First-principles data

With rev-vdW-DF2, we obtain for CCO adsorbed on Ru(0001) precovered with 13.8 O per nm² (1.02 nm² cell) (remark: this method missed its lab check on clean surfaces) a formation energy referenced to gas-phase CH4, H2O and H2 of 4.17 eV and an E_ads − E_ads(clean surface), positive if weaker of 1.71 eV.
Calculations on F on O's site in amorphous In-Ga-Zn oxide (In:Ga:Zn = 1:3:6) (at an O site originally bonded to In at 2.12 Å, Zn at 2.15 Å, In at 2.29 Å, In at 2.41 Å, Fermi level at the conduction band minimum, against ½F2 and ½O2) with DD-PBE0 (remark: a learned potential made the glass; not checked against measurements; one site in one model) yield an energy of formation for charge state +1 of -0.72 eV and an energy of formation for charge state -1 of -1.01 eV.
Calculations on substitutional N on the O site in amorphous Ga-Zn-O (Ga:Zn = 2:1) (at an O site originally bonded to Ga at 1.94 Å, Zn at 1.97 Å, Zn at 1.98 Å, Ga at 2.13 Å, Fermi level at the conduction band minimum, against ½N2 and ½O2) with hybrid DFT (HSE06) (remark: a learned potential made the glass; not checked against measurements, and a related check on crystals missed; one site in one model) yield an energy of formation for charge state +1 of 6.59 eV and an energy of formation for charge state -1 of 2.76 eV.
Calculations on CHCHCHCHCHCH adsorbed on the Rh (111) facet with r²SCAN+rVV10//rev-vdW-DF2 (remark: the same calculation in rev-vdW-DF2 missed its lab check; the slab's lower magnetic state isn't used) yield a formation energy (reference species: CH4(g), H2(g)) of 5.27 eV.
With HISS, we obtain for oxygen interstitial (O_i) in amorphous In-Ga oxide with In:Ga = 1:2 (at a site where it rests at charge 0 as a peroxide ion, with O bonded to Ga at 1.95 Å, In at 2.20 Å, and O bonded to Ga at 2.02 Å, In at 2.17 Å, Fermi level at the conduction band minimum, against ½O2) (remark: a learned potential made the glass; not checked against measurements, and a related check on crystals missed; one site in one model) an energy of formation for charge state 0 of 0.29 eV and an energy of formation for charge state -2 of -2.75 eV.
With HSE06 (relaxed in HSE06), we obtain for amorphous In-Zn-O (In:Zn = 2:1) containing one interstitial O2 molecule (mean over sites beside voids, Fermi level at the conduction band minimum, against O2 gas) (remark: a learned potential made the glass; not checked against measurements, and a related check on crystals missed; without dispersion) an energy of formation for charge state 0 of 1.34 eV, an energy of formation for charge state -1 of 0.69 eV and an energy of formation for charge state -2 of 0.40 eV.
Calculations on CH2CCH adsorbed on the Cu (111) facet with r²SCAN+rVV10//rev-vdW-DF2 (remark: the same calculation in rev-vdW-DF2 missed its lab check) yield a formation energy (reference species: CH4(g), H2(g)) of 4.54 eV.
Calculations on MoH(NH3)Cp2 adsorbed on Mo/N-terminated β-Mo2N(001) with RPBE//rev-vdW-DF2 (remark: the same calculation in rev-vdW-DF2 missed its lab check) yield a formation energy referenced to solid Mo and gas-phase CH4, NH3 and H2 of 12.67 eV.
Calculations on missing O atom near the interface of amorphous Al2O3 with amorphous InGaZnO4 (1.4 Å into the amorphous Al2O3 from interface 2, at a site bonded to 3 Al, Fermi level at the VBM of amorphous InGaZnO4, against O2 molecules) with DFT (r2SCAN) (remark: one site in one model; a nearby site is lower; a lower state of another sort isn't counted; not converged with the cell's size; a lower structure may be missing; not checked against measurements) yield a formation energy for a defect charge of +2 of 1.62 eV.
With HISS, we obtain for an interstitial O2 molecule in 4:1:1 amorphous In-Ga-Zn oxide (ratio In:Ga:Zn) (at a site beside a void where it rests at charge 0 as a triplet O2 molecule, with O bonded to In at 2.49 Å, and O bonded to no metal, Fermi level at the conduction band minimum, against O2 gas) (remark: a learned potential made the glass; not checked against measurements, and a related check on crystals missed; without dispersion; one site in one model) an energy of formation for charge state 0 of 1.40 eV and an energy of formation for charge state -2 of -0.95 eV.
With RPBE//rev-vdW-DF2, we obtain for the Si-precovered (15.4 adatoms/nm²) mixed Co/Si termination of CoSi(100) with one N adatom added (1.17 nm² cell) (remark: the same calculation in rev-vdW-DF2 missed its lab check on clean surfaces; the surface itself rearranges) a formation energy (reference species: NH3(g), H2(g)) of -0.06 eV and an E_ads − E_ads(clean surface), positive if weaker of -1.23 eV.
With r²SCAN+rVV10//rev-vdW-DF2, we obtain for ring fragment cyclo[CH2CH2CHCHCH] adsorbed on the Si-terminated NbSi2(10-12) facet (remark: the same calculation in rev-vdW-DF2 missed its lab check) a formation energy (reference species: CH4(g), H2(g)) of 4.56 eV.
With rev-vdW-DF2, we obtain for COH adsorbed on the Pt (111) facet (remark: this method missed its lab check) a formation energy referenced to gas-phase CH4, H2O and H2 of 0.85 eV.
With hybrid DFT (HSE06), we obtain for low-density amorphous InGaZnO4 (4.75 g/cm³) with one O atom replaced by Cl (at an O site originally bonded to Ga at 1.83 Å, Zn at 2.00 Å, In at 2.06 Å, Fermi level at the conduction band minimum, against ½Cl2 and ½O2) (remark: a learned potential made the glass; not checked against measurements; one site in one model; the ion has left its site, so it's more like an interstitial near a neutral vacancy) an energy of formation for charge state -1 of 2.24 eV.
With HISS, we obtain for an O vacancy near the interface between amorphous HfO2 and monolayer WSe2, HfO2 on top (6.3 Å into the amorphous HfO2 from interface 2, at a site bonded to 3 Hf, Fermi level at the VBM of monolayer WSe2, against O2 molecules) (remark: one site in one model; not checked against measurements) a formation energy for a defect charge of +1 of 5.58 eV and a formation energy for a defect charge of 0 of 6.99 eV.
Calculations on CHCCHCCH adsorbed on the Mo (321) facet with r²SCAN+rVV10//rev-vdW-DF2 (remark: the same calculation in rev-vdW-DF2 missed its lab check) yield a formation energy (reference species: CH4(g), H2(g)) of 4.23 eV.
Calculations on COH adsorbed on Co/Si-terminated CoSi2(110) with r²SCAN+rVV10//rev-vdW-DF2 (remark: the same calculation in rev-vdW-DF2 missed its lab check) yield a formation energy referenced to gas-phase CH4, H2O and H2 of 2.09 eV.
With HISS, we obtain for an interstitial O2 molecule in 1:4:1 amorphous In-Ga-Zn oxide (ratio In:Ga:Zn) (at a site beside a void where it rests at charge 0 as a triplet O2 molecule, with O bonded to Zn at 2.44 Å, and O bonded to no metal, Fermi level at the conduction band minimum, against O2 gas) (remark: a learned potential made the glass; not checked against measurements, and a related check on crystals missed; without dispersion; one site in one model) an energy of formation for charge state 0 of 1.65 eV, an energy of formation for charge state -1 of 0.61 eV and an energy of formation for charge state -2 of -1.11 eV.
Calculations on Cl interstitial in amorphous In-Ga-Zn-O (In:Ga:Zn = 2:1:2) (at a site where it rests at charge -1 as a chloride ion, with Cl bonded to Zn at 2.57 Å, In at 2.58 Å, Fermi level at the conduction band minimum, against ½Cl2) with hybrid DFT (HSE06) (remark: a learned potential made the glass; not checked against measurements; one site in one model) yield an energy of formation for charge state -1 of -1.27 eV.
Calculations on TiCpCl adsorbed on Si-terminated C49-TiSi2(021) (axes a < c < b) with rev-vdW-DF2 (remark: this method missed its lab check; the surface itself rearranges) yield a formation energy referenced to solid Ti and gas-phase CH4, HCl and H2 of 1.60 eV.
With HSE06 (relaxed in HSE06), we obtain for F interstitial in amorphous In-Ga-Zn-O (In:Ga:Zn = 2:1:3) (at a site where it rests at charge -1 as a fluoride ion, with F bonded to Ga at 2.00 Å, Zn at 2.05 Å, In at 2.37 Å, Fermi level at the conduction band minimum, against ½F2) (remark: a learned potential made the glass; not checked against measurements; one site in one model) an energy of formation for charge state -1 of -2.83 eV.
With HSE06 (relaxed in HSE06), we obtain for interstitial Cl in amorphous In-Ga-Zn oxide (In:Ga:Zn = 2:3:1) (at a site where it rests at charge -1 as a chloride ion, with Cl bonded to Zn at 2.30 Å, Zn at 2.41 Å, Ga at 2.58 Å, Fermi level at the conduction band minimum, against ½Cl2) (remark: a learned potential made the glass; not checked against measurements; one site in one model) an energy of formation for charge state -1 of 0.24 eV.
Calculations on CCHCHC on N/Ti-terminated TiN(100) with rev-vdW-DF2 (remark: this method missed its lab check) yield a formation energy (reference species: CH4(g), H2(g)) of 6.94 eV.
Calculations on one F atom replacing one O atom in amorphous In-Ga-Zn oxide (In:Ga:Zn atomic ratio 3:1:2) (at an O site originally bonded to Ga at 1.85 Å, Zn at 2.02 Å, Zn at 2.05 Å, In at 2.11 Å, Fermi level at the conduction band minimum, against ½F2 and ½O2) with HISS (remark: a learned potential made the glass; not checked against measurements; one site in one model; the ion has left its site, so it's more like an interstitial near a neutral vacancy; includes a lasting rearrangement of the glass) yield an energy of formation for charge state -1 of 0.65 eV.
Calculations on SiH2N(CH3)2 on Si-terminated MnP-type RhSi(011), axes b < a < c with optB88-vdW//rev-vdW-DF2 (remark: the same calculation in rev-vdW-DF2 missed its lab check) yield a ΔE_f [CH4(g)/NH3(g)/SiH4(g)/H2(g) reference] of -0.69 eV.
With DD-PBE0, we obtain for a V_O filled by two H in amorphous In-Ga-Zn-O, In:Ga:Zn = 4:2:3 (mean over sites, Fermi level at the conduction band minimum, against ½O2 and ½H2) (remark: a learned potential made the glass; not checked against measurements) an energy of formation for charge state +2 of 2.94 eV and an energy of formation for charge state 0 of 3.82 eV.
With optB88-vdW//rev-vdW-DF2, we obtain for CH2CH adsorbed on the NiSi (010) facet terminated by nickel and silicon (b axis shortest, c axis longest) (remark: the same calculation in rev-vdW-DF2 missed its lab check) a formation energy (reference species: CH4(g), H2(g)) of 1.37 eV.
With optB88-vdW//rev-vdW-DF2, we obtain for AlH2* on Al-terminated θ-CuAl2(001) (remark: the same calculation in rev-vdW-DF2 missed its lab check) an energy of formation from Al(s) and H2(g) of -0.42 eV.
With r²SCAN+rVV10//rev-vdW-DF2, we obtain for Mo(CH3NCH2)(N(CH3)2)3 adsorbed on Si-terminated hexagonal MoSi2(10-11) (remark: the same calculation in rev-vdW-DF2 missed its lab check; some starts fell apart, so it may be short-lived) a formation energy referenced to solid Mo and gas-phase CH4, NH3 and H2 of 7.29 eV.
With hybrid DFT (HSE06), we obtain for missing O atom near the interface of amorphous HfO2 with amorphous In2O3 (1.3 Å into the amorphous In2O3 from interface 1, at a site bonded to 1 Hf + 3 In, Fermi level at the VBM of amorphous In2O3, against O2 molecules) (remark: one site in one model; not converged with the cell's size; not checked against measurements) a formation energy for a defect charge of 0 of 3.65 eV.
Calculations on SiH adsorbed on Si-terminated PtSi(011) (axes b < a < c) with r²SCAN+rVV10//rev-vdW-DF2 (remark: the same calculation in rev-vdW-DF2 missed its lab check) yield a formation energy (reference species: SiH4(g), H2(g)) of -0.24 eV.
With DFT (r2SCAN), we obtain for a neutral N vacancy in HfN (Fm-3m) (remark: not checked against measurements) a formation energy referenced to N2 of 3.33 eV.